Calculated properties

When Ag4CuIn3 in P3m1, no. 156 is calculated with MACE-MPA-0 (machine-learned potential), the ΔHf is 0.06 eV per atom.

We ran AM05 on HgMg2Te3 in Imm2, no. 44 and found that its ΔHf is -0.59 eV per atom.